DFT results

According to scalar-relativistic r2SCAN, the Br–Rb pair (neutral atoms, isolated) (spin treatment: unrestricted, state: lowest found) has a net number of unpaired spins (0.8 Å apart) of 2, a net number of unpaired spins (0.9 Å apart) of 2, a net number of unpaired spins (1 Å apart) of 2, a net number of unpaired spins (1.1 Å apart) of 2, a net number of unpaired spins (1.2 Å apart) of 2 and a net number of unpaired spins (1.3 Å apart) of 0.00.
At the scalar-relativistic r2SCAN level, the P–Pt pair (neutral atoms, isolated) (spin treatment: unrestricted, state: lowest found) shows a net number of unpaired spins (1.2 Å apart) of 1, a net number of unpaired spins (1.3 Å apart) of 1, a net number of unpaired spins (1.4 Å apart) of 1, a net number of unpaired spins (1.5 Å apart) of 1, a net number of unpaired spins (1.6 Å apart) of 1 and a net number of unpaired spins (1.8 Å apart) of 1.